Simulation summary

the RPA on formation and cohesion (on r2SCAN's orbitals) gives RuB4 (ruthenium boride) in Pmmn a RPA cohesive energy of 5.84 eV atom⁻¹ and an energy of formation from the elements within the RPA of -0.05 eV atom⁻¹.
the RPA on formation and cohesion (on r2SCAN's orbitals) predicts that Ti3NbC4 in Cmmm has a RPA cohesive energy of 7.03 eV atom⁻¹.
the RPA on formation and cohesion (on r2SCAN's orbitals) predicts that Ba6N3Br2F in P-3m1 has a RPA cohesive energy of 3.92 eV atom⁻¹ and an energy of formation from the elements within the RPA of -1.58 eV atom⁻¹.
the RPA on formation and cohesion (on r2SCAN's orbitals) gives Sr2GaTaO6 in I4/m a RPA cohesive energy of 5.92 eV atom⁻¹ and an energy of formation from the elements within the RPA of -3.06 eV atom⁻¹.
the RPA on formation and cohesion (on r2SCAN's orbitals) gives YRh2Si2 (yttrium rhodium silicide) in I4/mmm a RPA cohesive energy of 6.01 eV atom⁻¹ and an energy of formation from the elements within the RPA of -1.109 eV atom⁻¹.
the RPA on formation and cohesion (on r2SCAN's orbitals) gives CsCl-type CaTl in Pm-3m a RPA cohesive energy of 2.29 eV atom⁻¹ and an energy of formation from the elements within the RPA of -0.399 eV atom⁻¹. Experiment gives it a formation enthalpy of -39 kcal/mol (CsCl type, 298 K).
the RPA on formation and cohesion (on r2SCAN's orbitals) predicts that AlVO4-type AlPO4 has a RPA cohesive energy of 5.58 eV atom⁻¹ and an energy of formation from the elements within the RPA of -2.85 eV atom⁻¹. In experiments on AlPO4 (hexagonal, P3121), the formation enthalpy is -1734 kJ/mol (298.15 K).
the RPA on formation and cohesion (on r2SCAN's orbitals) predicts that half-Heusler LiMgSb in F-43m has a RPA cohesive energy of 2.56 eV atom⁻¹ and an energy of formation from the elements within the RPA of -0.72 eV atom⁻¹.
the RPA on formation and cohesion (on r2SCAN's orbitals) predicts that SrSiN2 in P21/c has a RPA cohesive energy of 5.19 eV atom⁻¹ and an energy of formation from the elements within the RPA of -1.31 eV atom⁻¹.
the RPA on formation and cohesion (on r2SCAN's orbitals) predicts that Mg8Pd in I4/mmm has a RPA cohesive energy of 1.74 eV atom⁻¹ and an energy of formation from the elements within the RPA of -0.13 eV atom⁻¹.
the RPA on formation and cohesion (on r2SCAN's orbitals) gives cubic BaF2 in Fm-3m a RPA cohesive energy of 5.21 eV atom⁻¹ and an energy of formation from the elements within the RPA of -4.126 eV atom⁻¹. In the lab, it shows a cohesive energy of 5.31 eV per atom (heats of formation) and a formation enthalpy of -1207.1 kJ/mol (298 K).
the RPA on formation and cohesion (on r2SCAN's orbitals) gives Ti6CN2 in C2/m a RPA cohesive energy of 6.00 eV atom⁻¹.
the RPA on formation and cohesion (on r2SCAN's orbitals) predicts that Sc3RuC4 (scandium ruthenium carbide) in Immm has a RPA cohesive energy of 6.42 eV atom⁻¹ and an energy of formation from the elements within the RPA of -0.571 eV atom⁻¹.
the RPA on formation and cohesion (on r2SCAN's orbitals) predicts that Ba3P4 (barium phosphide) in Fdd2 has a RPA cohesive energy of 3.80 eV atom⁻¹ and an energy of formation from the elements within the RPA of -1.12 eV atom⁻¹.
the RPA on formation and cohesion (on r2SCAN's orbitals) gives BaSF in C2/m a RPA cohesive energy of 4.68 eV atom⁻¹ and an energy of formation from the elements within the RPA of -2.93 eV atom⁻¹.
the RPA on formation and cohesion (on r2SCAN's orbitals) gives LiBeBO3 in P-1 a RPA cohesive energy of 5.68 eV atom⁻¹ and an energy of formation from the elements within the RPA of -2.749 eV atom⁻¹.